* GaAlO$_3$ (R$\bar{3}$, no. 148): DFT (r2SCAN) crystal density 5.30 g/cc, energy relative to competing phases 13 meV/atom, E$_{coh}$ 5.68 eV/atom
* ScGeTe (P4/nmm, no. 129): DFT (r2SCAN) crystal density 6.09 g/cc, energy relative to competing phases 143 meV/atom, E$_{coh}$ 4.25 eV/atom, electronic density of states at the Fermi level N(E$_F$) 0.48 per eV per atom
* CaMgAl4C4 (P2/m): DFT (r2SCAN) crystal density 2.99 g/cc, energy relative to competing phases 17 meV/atom, E$_{coh}$ 5.12 eV/atom
* HfMoTc$_2$ (Fm$\bar{3}$m, no. 225): DFT (r2SCAN) crystal density 12.24 g/cc, energy relative to competing phases -12 meV/atom, E$_{coh}$ 6.45 eV/atom, electronic density of states at the Fermi level N(E$_F$) 0.35 per eV per atom
* Ir$_6$Sn$_5$Bi (P31m, no. 157): DFT (r2SCAN) crystal density 13.55 g/cc, E$_{coh}$ 5.27 eV/atom, electronic density of states at the Fermi level N(E$_F$) 0.311 per eV per atom
* Cd$_2$AsI (Pmn2$_1$, no. 31): r2SCAN+rVV10 crystal density 5.36 g/cc, energy relative to competing phases 78 meV/atom, E$_{coh}$ 2.08 eV/atom
* TiGeVO$_6$ (Pna2$_1$, no. 33): r2SCAN+U crystal density 5.07 g/cc, energy relative to competing phases 28 meV/atom
* HfTiSi (P$\bar{6}$2m, no. 189): DFT (r2SCAN) crystal density 8.23 g/cc, energy relative to competing phases -28 meV/atom, E$_{coh}$ 6.04 eV/atom, electronic density of states at the Fermi level N(E$_F$) 0.42 per eV per atom
* LaRhC$_2$ (P4$_1$, no. 76): r2SCAN+rVV10 crystal density 7.34 g/cc, energy relative to competing phases -35 meV/atom, E$_{coh}$ 6.82 eV/atom
* BC$_2$N (R3m, no. 160): DFT (r2SCAN) crystal density 3.48 g/cc, energy relative to competing phases 281 meV/atom, E$_{coh}$ 6.96 eV/atom
* Ni7O8 (Fm-3m): DFT (r2SCAN) crystal density 6.36 g/cc, energy relative to competing phases -10 meV/atom, E$_{coh}$ 4.84 eV/atom
* ScZrN$_2$ (P4/mmm, no. 123): DFT (r2SCAN) crystal density 5.82 g/cc, energy relative to competing phases 22 meV/atom, E$_{coh}$ 6.91 eV/atom, electronic density of states at the Fermi level N(E$_F$) 0.21 per eV per atom
* K4TeO5 (I4): DFT (r2SCAN) crystal density 3.38 g/cc, energy relative to competing phases -60 meV/atom, E$_{coh}$ 3.59 eV/atom
* CaNi$_2$O$_4$ (P2$_1$/m, no. 11): DFT (r2SCAN) crystal density 4.86 g/cc, energy relative to competing phases -28 meV/atom, E$_{coh}$ 5.00 eV/atom
* MgTa$_3$O$_8$ (Immm, no. 71): DFT (r2SCAN) crystal density 8.37 g/cc, energy relative to competing phases 44 meV/atom, E$_{coh}$ 7.06 eV/atom, electronic density of states at the Fermi level N(E$_F$) 0.20 per eV per atom
* Cs$_3$NaMgSe$_2$I$_2$ (I$\bar{4}$m2, no. 119): r2SCAN+rVV10 crystal density 4.24 g/cc, energy relative to competing phases 26 meV/atom, E$_{coh}$ 3.08 eV/atom